Calculations on Sc2WFe5B2 (P4/mbm) with DFT (r2SCAN) yield a states at Fermi level with spin-orbit coupling of 0.80 per eV per atom and a cohesive energy with spin-orbit coupling of 5.23 eV/atom. Calculations on Hf2ZrFe3 (P4/mmm, tetragonal) with DFT (r2SCAN) yield a plasma frequency of 3.59 eV, a rms Fermi velocity of 4.87 ×10⁵ m/s, a resistivity times mean free path of 19.4 ×10⁻¹⁶ Ω m², a lowest plasma frequency of 2.72 eV, a highest plasma frequency of 3.95 eV and a resistivity times mean free path along best axis of 16.0 ×10⁻¹⁶ Ω m². Calculations on KAg2CrCl6 (R3, rhombohedral) with r2SCAN+U+rVV10 yield an other spins edge below the valence band top of 0.03 eV and an other spins edge above the conduction band bottom of 1.21 eV. With DFT (r2SCAN), we obtain for WNi14Al (P4/mmm, tetragonal) an electrons per atom (filled shells, W 5d) of 5.0, a band centre from the Fermi level (filled shells, W 5d) of -3.83 eV, an electrons per atom (filled shells, Ni 3d) of 8.8, a band centre from the Fermi level (filled shells, Ni 3d) of -2.26 eV, an electrons per atom (filled shells, Al 3p) of 2.6 and a band centre from the Fermi level (filled shells, Al 3p) of -4.48 eV. With DFT (r2SCAN), we obtain for CaLa2Mg9 (R-3m) a unscreened plasma energy of free electrons of 3.11 eV, a least unscreened plasma energy over polarisations of 3.04 eV, a lowest plasmon of 10.40 eV, a plasmonic quality −ε1/ε2 at 633 nm of 0.94, a sunlight absorbed by an opaque piece of 29 % and a daylight through a 10 nm film of 30 %. With DFT (r2SCAN), we obtain for La2GaAlO6 (C2/m, monoclinic) a mean Bader charge (La) of 2.15 e, a mean Bader charge (Ga) of 2.01 e, a mean Bader charge (Al) of 2.59 e and a mean Bader charge (O) of -1.48 e. With DFT (r2SCAN), we obtain for Sc2NiCu3 (R-3m) a colour CIELAB (L*) of 79, a colour CIELAB (a*) of 0.00, a colour CIELAB (b*) of 2 and a colour CIELAB (C*) of 2. Calculations on Al10Ge2O19 (Cmc21, orthorhombic) with DFT (r2SCAN) yield an energy above hull of 67 meV/atom, a cohesive energy of 6.11 eV/atom and a density of 3.44 g/cm³.